Simulation summary

Q: What does PBE+D3(BJ) give for Vac$_{\mathrm{In}}^{0}$ (site 2 of 4) in In$_4$TeSe$_2$S (P3m1, No. 156) (32-atom supercell, elemental reference states)?
A: The formation energy is 2.63 eV.

Q: What does MS2 give for Ge$_{\mathrm{Si}}^{0}$ (site 2 of 4) in SiGe (P3m1, No. 156) (Ge-rich limit, 32-atom supercell) (remark: doubtful: it includes the strain energy of another functional's geometry)?
A: The formation energy is 0.08 eV.

Task: estimate the DFT-PBEsol result for a neutral In-on-Ga antisite (site 2 of 2) in InGa2P3 (P63mc) (36-atom cell, from the pure elements).
Answer: formation energy 0.37 eV

Q: What does DFT-PBE give for Vac$_{\mathrm{Al}}^{0}$ (site 2 of 3) in Ga$_3$Al$_3$As$_5$Sb (P3m1, No. 156) (36-atom supercell, elemental reference states)?
A: The formation energy is 3.60 eV.

Q: What does r2SCAN+D3(BJ) give for a neutral O vacancy in AgNO2 (Imm2) (32-atom cell, from the pure elements)?
A: The formation energy is 2.30 eV.

Task: estimate the PET-MAD-S 1.6 (machine-learned potential) result for Vac$_{\mathrm{Si}}^{0}$ (site 3 of 4) in SnSi$_4$C$_2$Ge$_3$ (Cm, No. 8) (30-atom supercell, elemental reference states).
Answer: formation energy 2.75 eV

Q: What does PBE+D4 give for O$_{\mathrm{i}}^{0}$ in selenium (P3$_1$21, No. 152) (27-atom supercell, elemental reference states) (remark: doubtful: it includes the strain energy of another functional's geometry)?
A: The formation energy is 0.16 eV.

Task: estimate the PET-OMat-S (machine-learned potential) result for Sb$_{\mathrm{Bi}}^{0}$ (site 2 of 3) in a sheet of Bi$_3$SbTe$_6$ (20-atom supercell, elemental reference states).
Answer: formation energy 0.23 eV

Task: estimate the DFT-PBEsol result for a neutral Cd interstitial in Cd3SSeTe (P3m1) (under -1.5% of biaxial strain in the (0001) plane (on the ordered crystal's own axes), 24-atom cell, from the pure elements).
Answer: formation energy 1.85 eV

Task: estimate the DFT-PBE result for Vac$_{\mathrm{Na}}^{0}$ (site 1 of 2) in sodium peroxide (P$\bar{6}$2m, No. 189) (Na-rich limit, 36-atom supercell).
Answer: formation energy 2.30 eV

Q: What does DFT (LDA) give for a neutral W vacancy (site 2 of 4) in W4SSe7 (P3m1) (36-atom cell, from the pure elements) (remark: doubtful: it includes the strain energy of another functional's geometry)?
A: The formation energy is 4.91 eV.

Q: What does DFT-r2SCAN give for Sn$_{\mathrm{i}}^{0}$ in Sn$_4$As$_3$ (R$\bar{3}$m, No. 166) (Sn-rich limit, 28-atom supercell)?
A: The formation energy is 2.32 eV.

Q: What does optB88-vdW give for Vac$_{\mathrm{Zn}}^{0}$ in MgZnO$_2$ (R3m, No. 160) (28-atom supercell, elemental reference states) (remark: doubtful: it includes the strain energy of another functional's geometry)?
A: The formation energy is 6.02 eV.

Task: estimate the DFT-r2SCAN result for H$_{\mathrm{i}}^{0}$ in LuSH (P4/nmm, No. 129) (24-atom supercell, elemental reference states) (remark: doubtful: the cell, or its vacuum, may be too small for this result).
Answer: formation energy 2.23 eV

Task: estimate the rev-vdW-DF2 result for Vac$_{\mathrm{S}}^{0}$ in PdSeS (Pca2$_1$, No. 29) (24-atom supercell, elemental reference states).
Answer: formation energy 1.84 eV

Task: estimate the MACE-MPA-0 (machine-learned potential) result for As$_{\mathrm{i}}^{0}$ in WZ aluminum arsenide (Al-rich limit, 36-atom supercell).
Answer: formation energy 3.36 eV